Simulation summary

[PBEsol on HSE06 geometries] diamond cubic silicon (Fd-3m), In–vacancy pair, charge -2, spin 1/2, about C2h symmetry, nucleus: Si with 3 Si at 2.34 to 2.38 Å and 1 In at 2.81 Å, 3.76 Å from the atom with the most spin, mean of 2 alike (remark: rough, as it's sensitive to the k-mesh; the isotropic part lacks core polarization): isotropic ²⁹Si hyperfine coupling a = -22.5 MHz, axial ²⁹Si hyperfine coupling b (A∥ = a + 2b) = -3.51 MHz